Within r2SCAN, rhombohedral Sn₇S₅SeTe (space group #160) is found to have a formation enthalpy of -0.37 eV atom⁻¹.
Within MACE-MPA-0 (machine-learned potential), monoclinic Sc₆SiC (space group #10) is found to have a formation enthalpy of -0.18 eV atom⁻¹.